At the r2SCAN meta-GGA level, Ta at the (10-11)[1-210] symmetric tilt grain boundary in hcp Ru (substituting on the most compressed Ru site, one solute atom per 0.66 nm²) (remark: this method missed its lab check) shows a segregation energy from a substitutional site in bulk Ru (negative if bound) of 0.20 eV.